First-principles data

When monoclinic Ag2Zn2Fe(PO4)3 [Cc] is calculated with r2SCAN+U, the theoretical density is 5.15 g/cc and the energy above the convex hull of competing phases is -1 meV atom⁻¹.
We ran r2SCAN+rVV10 on In2AlS4 [Imma] and found that its theoretical density is 4.27 g/cc, its energy above the convex hull of competing phases is 100 meV atom⁻¹, its cohesive energy is 3.88 eV per atom and its electronic density of states at the Fermi level N(EF) is 0.22 per eV per atom.
We ran DFT-r2SCAN on monoclinic Ba4Bi2ScTaO12 [P2/m] and found that its theoretical density is 7.52 g/cc, its energy above the convex hull of competing phases is 37 meV atom⁻¹ and its cohesive energy is 5.65 eV per atom.
We ran DFT-r2SCAN on Hf2Ta2O9 [Pma2] and found that its theoretical density is 7.91 g/cc, its energy above the convex hull of competing phases is 29 meV atom⁻¹ and its cohesive energy is 7.56 eV per atom.
When cubic LiCuTe [F-43m] is calculated with DFT-r2SCAN, the theoretical density is 5.82 g/cc, the energy above the convex hull of competing phases is 16 meV atom⁻¹ and the cohesive energy is 3.20 eV per atom.
We ran DFT-r2SCAN on trigonal Hf2Ta2C2AsP [P3m1] and found that its theoretical density is 12.14 g/cc, its cohesive energy is 7.27 eV per atom and its electronic density of states at the Fermi level N(EF) is 0.134 per eV per atom.
When orthorhombic Mn2CoB2 [Cmmm] is calculated with DFT-r2SCAN, the theoretical density is 6.89 g/cc, the energy above the convex hull of competing phases is 39 meV atom⁻¹, the cohesive energy is 5.09 eV per atom and the electronic density of states at the Fermi level N(EF) is 0.34 per eV per atom.
When monoclinic ordered Ga0.75Al0.25Te0.25Se0.75 [Cm] is calculated with r2SCAN+D4, the theoretical density is 4.73 g/cc and the energy above the convex hull of competing phases is 24 meV atom⁻¹.
When monoclinic SbB3O6 [C2] is calculated with DFT-r2SCAN, the theoretical density is 3.76 g/cc, the energy above the convex hull of competing phases is -26 meV atom⁻¹ and the cohesive energy is 6.10 eV per atom.
We ran DFT-r2SCAN on monoclinic K3SrScTi3O10 [Pm] and found that its theoretical density is 3.30 g/cc, its energy above the convex hull of competing phases is 80 meV atom⁻¹ and its cohesive energy is 5.85 eV per atom.
When orthorhombic CsTlCu2O2 [Pmn21] is calculated with r2SCAN+U, the theoretical density is 6.11 g/cc and the energy above the convex hull of competing phases is 46 meV atom⁻¹.
When monoclinic Tm2CuFeO6 [P21/c] is calculated with r2SCAN+U, the theoretical density is 8.54 g/cc and the energy above the convex hull of competing phases is 36 meV atom⁻¹.